optB88-vdW gives monoclinic HfZr2TiN4 (P2/m, No. 10) a D(E) averaged from about 0.4 eV below to about 0.4 eV above EF of 0.354 states/eV per atom.
PBE predicts that orthorhombic MgAl2 (Cmcm, No. 63) has a D(E) averaged from about 0.4 eV below to about 0.4 eV above EF of 0.426 states/eV per atom.
revPBE gives tetragonal Fe3Co2Al (P4/mmm, No. 123) a D(E) averaged from about 0.4 eV below to about 0.4 eV above EF of 0.856 states/eV per atom, a spin polarization around the Fermi energy of -56.10 % and a largest local magnetic moment (spin contribution) of 2.680 μB.
PBEsol predicts that tetragonal CoNiSi4 (P4/nmm, No. 129) (remark: doubtful) has a D(E) averaged from about 0.4 eV below to about 0.4 eV above EF of 0.198 states/eV per atom.